First-principles data

Q: What does PBEsol give for Y3RhNi (#11)?
A: The mean density of states in a window of roughly ±0.2 eV centred on E_F is 0.804 states/eV per atom.

Task: estimate the HSE06 result for TiCu3Al2 (10-10) (#194) (3.5 Å thick film).
Answer: work function 4.18 eV

Task: estimate the r2SCAN result for Cu incorporated on the Fe sublattice (Cu_Fe) in FePtNi2 (#123) (on 1 of 8 sublattice sites).
Answer: mean density of states in a window of roughly ±0.4 eV centred on E_F 0.568 states/eV per atom, spin polarization near the Fermi level -53.83 %, net magnetic moment of the simulation cell (spin only) 38.48 Bohr magnetons and maximum atom-resolved spin moment 3.363 Bohr magnetons

Task: estimate the LAK result for Ru6GaGe (#187) (remark: doubtful: the average over energy may be far from the value at the Fermi level itself, and can even change the other way).
Answer: mean density of states in a window of roughly ±0.4 eV centred on E_F 1.304 states/eV per atom

Q: What does MACE-MPA-0 (machine-learned potential) give for Ti2PdN (11-20) (#166) (8.8 Å thick film)?
A: The E_surf is 1.88 J/m².

Q: What does HSE12 give for a neutral Nb vacancy (next to 6 Nb, 5 Si and 4 Ti) in Ti5Nb5Si6 (Cm) (48-atom cell)?
A: The mean density of states in a window of roughly ±0.4 eV centred on E_F is 0.456 states/eV per atom.

Q: What does mBJ give for Ba2LaAcO4I2 (#38) (remark: doubtful)?
A: The electron effective mass m* is 1.67 m₀.

Task: estimate the r2SCAN result for W3Mo4 (#12).
Answer: mean density of states in a window of roughly ±0.2 eV centred on E_F 0.512 states/eV per atom